Computed values

monoclinic LaCe$_{2}$Sn$_{3}$Bi$_{6}$ [C2/m, #12]
functional: HSE
N(E) within ~0.4 eV of E$_{F}$: 0.696 states/eV per atom

orthorhombic Co$_{2}$HfCSi [Cmcm, #63], neutral V$_\text{C}$ center, 30-atom cell
functional: r²SCAN
mean radial shift ⟨Δr⟩ of the defect's first neighbours (negative if inward): -0.361 Å
maximum host-atom displacement: 0.362 Å

orthorhombic Ag$_{2}$In(001) surface [Pnma, #62], 13.2 Å film
functional: optPBE-vdW
E$_{vac}$ − E$_{F}$: 4.3 eV

tetragonal ordered In$_{0.8}$Ga$_{0.2}$P(100) surface [I-4, #82], 9.1 Å film
functional: HSE
surface energy: 1.0 J m-2